C14H6Cl2CuN2O8 in P-1; r²SCAN+rVV10; N 2p orbital occupancy per atom: 1.8; DOS-weighted average of E − E_VBM over occupied N 2p states: -8.07 eV; H 1s orbital occupancy per atom: 0.7; DOS-weighted average of E − E_VBM over occupied H 1s states: -6.02 eV; Cl 3p orbital occupancy per atom: 5.0; DOS-weighted average of E − E_VBM over occupied Cl 3p states: -3.13 eV
Y3Ni6Ge2 in Im-3m; r²SCAN; atomic volume: 15.5 A^3/atom
C26H34Cl4NOPPd in P1; r²SCAN+rVV10; density of states effective mass for electrons: 13 m_e; CB effective density of states at 300 K: 1.2e+21 cm⁻³; spacing of the two lowest CBs: 0.29 eV; density of states effective mass of holes: 14 m_e; effective density of states for holes at T = 300 K: 1.4e+21 cm⁻³; energy separation between the two highest valence bands: 0.05 eV
C16H14BrNO2 in P21; r²SCAN+rVV10; electron effective mass: 5.00 m_e
ZnCr2SnO6 in R3; HSE06; maximum absolute local magnetic moment on Cr (atomic-sphere integration): 2.48 μB
CuAlTeSe in Cc; r²SCAN; single-crystal elastic constant C46: -1.0 GPa
Cs4CuSb2Cl12 layered double perovskite; r²SCAN+rVV10; Cu–Cl nearest-neighbor distance: 2.32 Å; Sb–Cl nearest-neighbor distance: 2.47 Å; Cs–Cl nearest-neighbor distance: 3.57 Å
Heusler Ru2HfSn in Fm-3m; r²SCAN; volume-normalized absorption cross section of a small nanosphere in water (400–700 nm): 7.4 μm²/μm³; volume-normalized absorption cross section of a small nanosphere in water (700–1350 nm): 1.8 μm²/μm³
CuAu4Si in P4/mmm; r²SCAN; orbital-resolved DOS at E_F for Cu 3d (eV⁻¹ per Cu atom): 0.13; orbital-resolved DOS at E_F for Au 5d (eV⁻¹ per Au atom): 0.13; orbital-resolved DOS at E_F for Si 3p (eV⁻¹ per Si atom): 0.55
LiAlSi2O6·H2O in P1; r²SCAN; Al 3p orbital occupancy per atom: 0.7; DOS-weighted average of E − E_VBM over occupied Al 3p states: -3.45 eV; H 1s orbital occupancy per atom: 0.3; DOS-weighted average of E − E_VBM over occupied H 1s states: -6.58 eV; Si 3p orbital occupancy per atom: 0.9; DOS-weighted average of E − E_VBM over occupied Si 3p states: -4.27 eV
CoIn4 in Im-3m; r²SCAN; bare conduction-electron plasma energy E_p: 6.65 eV; energy of the lowest plasmon mode: 12.01 eV; solar-weighted absorptance of an optically thick sample: 34 %; luminous transmittance of a 10 nm thick film: 17 %; mean ε2 over 800–2500 nm (interband only, no Drude term): 19
Ti in P63/mmc; r²SCAN; imaginary part of the interband dielectric function at 3 eV: 15; imaginary part of the interband dielectric function at 5 eV: 5.0